| compound | space group | system | theory | mean atomic volume [Å³ per atom] |
|---|---|---|---|---|
| La₀.₇₃₃Y₀.₂₆₇Ir₃B₂ | P6/mmm | random substitutional alloy | r2SCAN | 14 |